Calculated properties

Calculations on wurtzite GaN with Sc on 50% of the cation sites ((0001) film at +2% biaxial strain, one quasi-random Ga24Sc24N48 cell, lowest unconstrained path found for polarization reversal in 48 formula units) with LDA (remark: not checked against measurements) yield a ferroelectric switching energy barrier of 35.7 meV per formula unit.